DFT results

PET-OMat-S (machine-learned potential) run on Cu3AgNb4O12 (P1, No. 1), at 2.5 gigapascals finished: volume = 11.6 Å³ per atom
DFT-HSE06 run on Cu2CdHfSe4 (I-42m), -0.5% uniaxial strain along [001] finished: volume = 24.7 Å³ per atom
GFN1-xTB (tight binding) run on Ag7Cu (P4/mmm, No. 123), ε_biax = +2% in the (110) plane finished: volume = 18.4 Å³ per atom
DFT-r2SCAN run on Sr2HfPtO6 (C2/m), at 5 GPa finished: volume = 12.6 Å³ per atom
DFT-HSE06 run on CsNaOsO4 (I-4) finished: volume = 24.0 Å³ per atom
DFT-PBEsol run on copper(I) dicyanamide (Pnma, No. 62), ε_biax = +1% in the (001) plane finished: volume = 14.1 Å³ per atom
DFT-r2SCAN run on Sr2AgAl (P21/m, No. 11) finished: volume = 32.9 Å³ per atom
DFT-r2SCAN run on V3Co (Pm-3n, No. 223), -2% uniaxial deformation along [001] finished: volume = 12.2 Å³ per atom
DFT-PBEsol run on KLiZnO2 (C2/m) finished: volume = 12.6 Å³ per atom
DFT-PBEsol run on Ta2CoIrGe2 (Pmc21), -1.2% biaxial strain in the (100) plane finished: volume = 14.3 Å³ per atom
DFT-HSE06 run on BaSeP2O8 (C2/m, No. 12), ε_biax = -1.5% in the (001) plane finished: volume = 13.7 Å³ per atom
DFT (LDA) run on Co2NiSn (P4/mmm, No. 123) finished: volume = 12.0 Å³ per atom
DFT-r2SCAN run on Sr3Ca5Ni2S12 (R32, No. 155), ε_biax = -2.4% in the (11-20) plane finished: volume = 21.4 Å³ per atom
r2SCAN+D3(BJ) run on Hf2Zr2NbS10 (P3m1, No. 156), ε_biax = +1% in the (0001) plane finished: volume = 22.1 Å³ per atom
PET-OMAD-S (machine-learned potential) run on BaPtSi3 (I4mm, No. 107), ε_biax = -1.5% in the (001) plane finished: volume = 18.9 Å³ per atom
DFT-PBEsol run on Y2FeC (Immm, No. 71), AFM, alternating (001) planes finished: volume = 20.1 Å³ per atom